Computed values

Crystal & Symmetry & Theory & Result \\
\hline
K$_2$H$_2$P$_2$O$_6$·2H$_2$O & P2$_1$/c, monoclinic & DFT (r2SCAN) & energy separation between the two highest valence bands 0.00 eV \\
PuTiF$_7$ & P2$_1$, monoclinic & r2SCAN+U & atomic volume 15.3 Å^3/atom \\
CaNb(BO$_3$)$_2$ & R-3, rhombohedral & r2SCAN shifted to the HSE06 gap & refractive index at 589 nm (E ⊥ c) 2.20; index of refraction along c at a wavelength of 589 nm 1.85 \\
Ti$_2$Au$_8$Zn & C2/m, monoclinic & DFT (r2SCAN) & mean atoms-in-molecules (AIM) charge on Ti 1.62 e; mean atoms-in-molecules (AIM) charge on Au -0.49 e; mean atoms-in-molecules (AIM) charge on Zn 0.67 e \\